LAK with a full core hole on r2SCAN geometries run on amorphous InGaZnO_x (In/Ga/Zn molar ratio 2/3/1), O atom (neighbours In at 2.07 Å (which has 5 O), In at 2.13 Å (6 O), In at 2.14 Å (6 O), In at 2.30 Å (6 O)), defect-free, quenched sample 4, 1 eV broadening, energy scale calibrated to ZnO's measured peak (remark: not checked against measurements; a learned potential made the glass) finished: oxygen K-edge photoabsorption cross section at peak 1 of 4 = 1.31 Mb, oxygen K-edge photoabsorption cross section at peak 2 of 4 = 0.72 Mb, O K-edge XANES peak cross-section (peak 3 of 4) = 0.67 Mb, O K-edge XAS intensity at the top of peak 4 of 4 (as a cross section) = 0.49 Mb
PBE0-D3(BJ)//ωB97X-D3(BJ) run on gas-phase ligand exchange Ni(EtCp)2 + AlCl3 → Ni(EtCp)Cl + Al(EtCp)Cl2 (remark: not checked against measurements) finished: ΔHr(T = 298 K) = 42.8 kJ/mol
r2SCAN with a full core hole run on amorphous In-Ga-O with In:Ga = 1:5, O atom (neighbours Ga at 1.85 Å (which has 5 O), Ga at 1.87 Å (4 O), Ga at 1.98 Å (5 O)), defect-free, quenched sample 5, 1 eV broadening, energy scale calibrated to ZnO's measured peak (remark: not checked against measurements; a learned potential made the glass) finished: oxygen K-edge photoabsorption cross section at peak 1 of 2 = 1.01 Mb, oxygen K-edge photoabsorption cross section at peak 2 of 2 = 0.76 Mb
HISS run on monoclinic HfO2 (space group No. 14), hafnium–oxygen divacancy, on the O site with 3 Hf neighbours at a mean 2.08 Å, net spin 0 μB at charge -2 and 1 μB at charge -3, in a metastable form at charge -2 (remark: the host also self-traps holes; such values missed their lab check) finished: spectral width of the emission at T = 0 K (h⁺ capture, initial q = -3) = 0.53 eV
rev-vdW-DF2 run on elementary step CH2C(C)CC* → CHC(C)CC* + H* at the Al/Ru-terminated (110) surface of RuAl (remark: this method missed its lab check) finished: ETS − EIS, with the adsorbed reactant as initial state = 1.05 eV
r2SCAN-D4//ωB97X-D3(BJ) run on abstraction SiH3N(CH3)2(g) + CF3(g) → SiH3N(CH2)(CH3)(g) + CHF3(g) finished: ΔHr(T = 298 K) = -55.7 kJ/mol
r2SCAN-D4//ωB97X-D3(BJ) run on the gas-phase protolysis WO2Cl2 + HN(CH3)2 → WO2(N(CH3)2)Cl + HCl (remark: the same calculation in ωB97M-V missed its lab check on transition metals' reaction enthalpies) finished: ΔHr(T = 298 K) = 10.2 kJ/mol
HSE06 run on ordered Hf0.5Zr0.5O2 (space group No. 7), Sr incorporated on the Hf sublattice complexed with the H interstitial, polar orthorhombic phase, Hf and Zr in alternate (001) planes, charge 0, spin 1/2, about C1 symmetry, nucleus: O with 2 Hf at 2.04 to 2.14 Å and 1 Zr at 2.17 Å, 4.56 Å from the atom with the most spin (remark: this charge is never the stable one) finished: ¹⁷O A-tensor eigenvalue of smallest magnitude = 0.02 MHz, ¹⁷O principal hyperfine coupling constant (middle by magnitude) = 0.12 MHz, largest-magnitude principal value of the ¹⁷O hyperfine tensor = -8.90 MHz, core-polarisation term of the isotropic ¹⁷O HFCC = 2.44 MHz
HISS + transition-state theory with a kT/h prefactor run on O vacancy close to the GaN(0001)/Al2SiO5 interface, 0.8 Å into the amorphous Al2SiO5 from interface 1, the Ga face, (0001), of GaN against Al2SiO5, total charge 0, reaction: the O vacancy + H2 → 2 H on its cations (remark: one path at one site in one model; not checked against measurements) finished: zero-point-corrected log10 of the reverse reaction rate in s⁻¹ at 125 °C = -2.8, zero-point-corrected log10 of the reverse reaction rate in s⁻¹ at 400 °C = 3.8
r2SCAN on r2SCAN+rVV10 geometries run on Ir(111), with a quarter layer of O in fcc hollows (2×2), surface O atom (bonded to 2 Ir, and to Ti of the adsorbate; 0.3 Å above the adsorbate-free surface's top heavy atom) beside reacted TiBr4 (split into Br3Ti (on Ir and O) and Br (on Ir)), coverage 0.98 per nm² (remark: other products may be lower) finished: net Bader charge of the oxygen atom in the ground state = -0.95 e, Bader charge on O in the core-hole state, including the charge of the hole = -0.71 e
HSE06 on r2SCAN geometries run on amorphous InGaZnO_x (In/Ga/Zn molar ratio 1/2/1), O atom (bonded to 3 Ga at 1.89 to 1.93 Å), defect-free, quenched sample 5 (remark: such values missed their lab check; a learned potential made the glass) finished: nuclear quadrupole coupling constant C_Q of ¹⁷O = 4.82 MHz
r2SCAN+rVV10//rev-vdW-DF2 run on the reaction CH3CH(CH3)OH* → CH3CH(CH3)O* + H* on Rh(111) precovered with 1.9 (Cp) per nm², 1.57 nm² cell (remark: the same calculation in rev-vdW-DF2 missed its lab check on clean surfaces' barriers; any barrier to entering the layer is left out; the slab's lower magnetic state isn't used) finished: ETS relative to the gas-phase reactant = -0.27 eV
ωB97M-V//r2SCAN+rVV10 run on MgCl2(10-14), reaction Mg* + Cl* + CH3SH(g) → Mg(SCH3)* + HCl(g) at a top Mg atom (originally bonded to 5 Cl), 1.56 nm² cell (remark: not checked against measurements) finished: energy of reaction for ligand uptake = 0.65 eV
r2SCAN run on amorphous In-Ga-O with In:Ga = 2:1, O atom (bonded to 3 In and 1 Ga; 3.15 Å from the defect) at an O vacancy (charge +2; the missing O was bonded to 2 In and 2 Ga; nearest metals In at 2.1 Å, Ga at 2.2 Å, In at 2.2 Å, Ga at 2.5 Å and Ga at 3.7 Å) (remark: such values missed their lab check; a learned potential made the glass) finished: nuclear quadrupole coupling constant C_Q of ¹⁷O = 1.97 MHz, ηQ = 0.45
HSE06 on r2SCAN geometries run on cubic ZnS (F-43m) with Ga on 6.25% of the Zn sites (1.6×10²¹ cm⁻³), periodic array of neutral dopants, at the undoped r2SCAN lattice, no spin-orbit coupling (remark: not checked against measurements; the conduction band edge is ill-defined) finished: change in energy on doping of the lowest component of the split majority-spin conduction band edge = -0.867 eV, lowest majority-spin CBM sublevel spectral weight = 53 %, change in energy on doping of the second-lowest component of the split majority-spin conduction band edge = 0.545 eV, spectral weight of the second-lowest CBM-derived level (majority spin) = 46 %
PBEsol on HSE06 geometries run on alpha-Al2O3 (space group R-3c), C on O's site next to Ge on Al's site, charge 0, spin 1/2, about C1 symmetry, nucleus: Al with 5 O at 1.85 to 2.03 Å and 1 C at 2.00 Å, 2.0 Å from the atom with the most spin finished: quadrupole coupling constant CQ(²⁷Al) = -10.5 MHz, local spin population from Voronoi analysis = 0.021 electrons
DD-PBE0 + transition-state theory with r2SCAN prefactors run on O vacancy in amorphous Ga–Zn–O with a cation ratio Ga:Zn of 5:1, 174-atom sample no. 4 (remark: a learned potential made the glass; not checked against measurements; corrected for the glass's own relaxation) finished: log₁₀ Dq (cm² s⁻¹), q = +2, at 100 °C = -23.9, log₁₀ Dq (cm² s⁻¹), q = +2, at 200 °C = -19.2, log₁₀ Dq (cm² s⁻¹), q = +2, at 300 °C = -16.1, log₁₀ Dq (cm² s⁻¹), q = +2, at 400 °C = -13.9
RPBE on r2SCAN geometries run on substitutional Ta on the Ni site in amorphous Ni60Nb40, mean over sites (remark: not checked against measurements; a learned potential made the glass; only 2 sites gave a value) finished: substitutional energy with respect to bulk tantalum and bulk nickel = 0.98 eV
harmonic transition-state theory on RPBE//rev-vdW-DF2 run on the reaction Si3H8* → SiH3SiH2SiH2* + H* on Si-terminated TaSi2(10-12) precovered with 6.5 I per nm², 1.53 nm² cell (remark: the surface itself rearranges; the search may have missed a lower arrangement of the layer; the barrier may be far too high, as the top wasn't joined to the reactant; no saddle, as the path falls straight to the products; further bonds break past the saddle) finished: common logarithm of the reaction probability per surface collision from the gas phase at 300 °C, layer blocking not included = -33.4
r2SCAN run on cubic ZrC (space group No. 225), in shear on (111) along [11-2], other stresses relaxed (remark: past the first instability in r2SCAN) finished: volume strain εV under 38.5% applied shear strain = 11.8 %, volume strain εV under 42% applied shear strain = 13.8 %, volume strain εV under 45.5% applied shear strain = 15.9 %, volume strain εV under 49% applied shear strain = 18.1 %, volume strain εV under 52.5% applied shear strain = 20.1 %
rev-vdW-DF2 run on α-cristobalite SiO2(101) surface with 4.9 single silanol groups per nm², band of the C-C stretch of CH bonded to two C and Hf (the lower in wavenumber of 2 such; one mode per cell) at the reacting site before the step O-Hf(C5H5)(OH)2* + H2O → O-Hf(OH)3* + CpH (earlier: HfCp(NMe2)3 binds at O-H and loses NMe2 as HNMe2, then H2O replaces the grafted group's NMe2 with OH, releasing HNMe2 (twice)), 1.6 nm² cell (remark: such values missed their lab check in r2SCAN+rVV10) finished: harmonic normal-mode frequency = 1121 cm-1
PBEsol with a finer k-mesh on r2SCAN+rVV10 geometries run on short-circuited Pt(001)/BaTiO3(001)/Pt(001) capacitor with a tetragonal P4mm film, 17 cation planes thick, ending in TiO2, fcc Pt strained to fit the film, abrupt single-domain model, with Nb in place of all the outermost cations at its top interface, polarized toward the top interface (remark: the same calculation in HSE06 missed its lab check; a band edge may be pinned at the Fermi level) finished: n-type SBH (polarization away from the interface) = 0.28 eV, conduction-band offset from the electrode Fermi level (P toward the interface) = 0.52 eV, hole barrier height for polarization directed away from the interface = 1.55 eV, p-type Schottky barrier with polarisation pointing towards the interface = 1.31 eV
r2SCAN+rVV10 run on RP-structured Sr4Zr3O10, (001) film at +2% biaxial strain, space group P21/c (remark: not checked against measurements; the Ruddlesden-Popper cell can't hold tilts that may lower it) finished: calculated Eg = 4.1 eV
r2SCAN run on amorphous InGaZnO_x (In/Ga/Zn molar ratio 4/2/3), O atom (neighbours Zn at 1.89 Å (which has 4 O), In at 2.20 Å (3 O), In at 2.21 Å (6 O), In at 2.25 Å (6 O); 3.64 Å from the defect) at an O vacancy holding one H (charge 0; as H on metal; the missing O was bonded to 2 In and 1 Zn; nearest metals Zn at 1.9 Å, In at 1.9 Å, In at 2.9 Å, In at 2.9 Å and Ga at 3.2 Å) (remark: not checked against measurements; a learned potential made the glass; this form is never the stable one in HSE06) finished: isotropic component of the ¹⁷O hyperfine tensor = -50.2 MHz, ¹⁷O hyperfine coupling Axx (smallest-magnitude principal value) = -34.9 MHz, principal ¹⁷O hyperfine coupling constant of intermediate magnitude = -35.0 MHz, largest-magnitude principal value of the ¹⁷O hyperfine tensor = -80.6 MHz
HSE06 on r2SCAN geometries run on hexagonal AlN (space group No. 186), interstitial N at the threading mixed (a+c) dislocation, Burgers vector 1/3⟨11-23⟩, line along [0001], glide plane (1-100), lowest core structure found, one defect per 10.0 Å of line (remark: not checked against measurements) finished: charge transition level ε(+2/+1) in the bulk, relative to the VBM = 0.40 eV, charge transition level ε(+1/0) in the bulk, relative to the VBM = 2.19 eV, charge transition level ε(0/-1) in the bulk, relative to the VBM = 2.71 eV, charge transition level ε(-1/-3) in the bulk, relative to the VBM = 4.99 eV
HISS + one-dimensional multiphonon theory with HSE06 coupling run on beta-Ga2O3 (space group C2/m), As on Ga's site, on the Ga site with 6 O neighbours at a mean 2.00 Å, net spin 1 μB at charge +1 and 0 μB at charge 0, in a metastable form at charge +1 (remark: one charge is never the lowest (negative U); near or past the s-wave limit, so it only shows fast capture; such values missed their lab check badly, and real capture can be far faster) finished: direct multiphonon electron capture cross-section at 300 K, charge state +1 = 1.2e-13 cm²
r2SCAN run on amorphous In-Ga-O with In:Ga = 3:1, O atom (bonded to 2 In and 1 Ga; 3.52 Å from the defect) at an O vacancy holding two H (charge +2; as one H on metal and a hydroxyl; the missing O was bonded to 2 In and 2 Ga; nearest metals Ga at 1.8 Å, In at 2.4 Å, Ga at 2.4 Å, In at 2.4 Å and Ga at 3.4 Å) (remark: not checked against measurements; a learned potential made the glass; without the cell's charged background, about 0.2 eV higher per unit of positive charge; with the core hole its sign may differ) finished: initial-state O 1s core-level binding energy shift relative to the O average in the defect-free film = 0.12 eV, defect-induced initial-state shift in the O 1s binding energy of the same atom = 0.20 eV
G0W0@ωB97X-D3(BJ)//ωB97X-D3(BJ) run on gaseous ZnCl2(NHMe2), name: dichloro(dimethylamine)zinc finished: IE of occupied level 1, numbered from the top with degenerate levels merged = 10.6 eV
optB88-vdW//rev-vdW-DF2 run on Al(C2H5)3* → Al(C2H5)2* + C2H5* on CH2CHCH2-precovered (2.9 nm⁻²) Al/Ir-terminated IrAl(110), 1.02 nm² cell (remark: the same calculation in rev-vdW-DF2 missed its lab check on clean surfaces' barriers; the barrier may be too high, as the path starts above the reactants' lowest state; the layer rearranges into a higher form than its reference, and a lower one may exist; no saddle was found on the path) finished: apparent activation energy along the proposed path, relative to the reactant in the gas phase = 0.11 eV
r2SCAN+rVV10 run on HfO2:(La,H) in the polar Pca2₁ phase, 3.12% cation-site La and 1.56% anion-site H, stress-free, one quasi-random Hf31LaO63H cell, single domain, axis 1 the long one and 3 along the polarization as counted from fluorite (remark: not checked against measurements) finished: elastic stiffness coefficient c44 (Voigt notation) = 97 GPa, elastic stiffness coefficient c55 (Voigt notation) = 95 GPa, elastic stiffness coefficient c66 (Voigt notation) = 134 GPa
r2SCAN run on amorphous InGaZnO_x (In/Ga/Zn molar ratio 2/1/1), O atom (bonded to 1 In, 1 Ga and 2 Zn; 2.40 Å from the defect) at an O vacancy holding one H (charge -1; as H on metal; the missing O was bonded to 1 Ga and 2 Zn; nearest metals Zn at 1.6 Å, Ga at 1.6 Å, Zn at 2.6 Å, Zn at 2.7 Å and Zn at 3.4 Å) (remark: not checked against measurements; a learned potential made the glass; it may ionize in a larger cell; metals trap two of the electrons, and in HSE06 such forms are almost never as stable as charge +1; without the cell's charged background, about 0.2 eV higher per unit of positive charge; with the core hole its sign may differ) finished: initial-state O 1s core-level binding energy shift relative to the O average in the defect-free film = 0.21 eV, defect-induced initial-state shift in the O 1s binding energy of the same atom = -0.23 eV
r2SCAN run on BN (space group F-43m), C migration by the vacancy mechanism, path: the lowest for long-range travel, on N's site, paired with a vacancy of N, charge 0 (remark: not checked against measurements) finished: migration energy ΔEm = 7.31 eV, migration volume ΔVm = ∂Em/∂P = 4.3 Å3, strain derivative of the migration barrier for biaxial strain in the (001) plane (tensile positive), minimum over orientations = -346 meV/%, dE_m/dε for in-plane biaxial strain, (001) plane (ε > 0 in tension, max. over orientations) = 165 meV/%, minimum strain derivative of the migration barrier over orientations, uniaxial stress along [110] (tensile strain positive) = -235 meV/%, largest (most positive) strain coefficient of the migration energy among orientations, under uniaxial tension along [110] = 172 meV/%